DFT results

[r²SCAN+rVV10//rev-vdW-DF2] reaction between adsorbed cyclo[C(C(C)(CH₃))CHCHC(CH₂)CHCH] and adsorbed O that yields adsorbed cyclo[C(C(C)(CH₂))CHCHC(CH₂)CHCH] and OH on Ru(0001) (remark: the same calculation in rev-vdW-DF2 missed its lab check; the barrier may be too low, as DFT didn't follow the whole path): activation barrier from the separately adsorbed reactants = 1.68 eV